Computed values

Task: estimate the DFT-r2SCAN result for Ruddlesden–Popper Sr3Ti2O7 [I4/mmm] (+1.6% biaxial strain in the (001) plane, other dimensions held) (remark: without LO-TO splitting).
Answer: highest optical phonon frequency at Γ 681 cm^-1